Simulation summary

Compound	Symmetry	Theory	Volume per atom [Å³/atom]
tetragonal WGeSi	I4mm, #107	PET-OMat-S (machine-learned potential)	15
orthorhombic ZrTiO₄	Pmc2₁, #26	rigid-ion Morse (force field)	19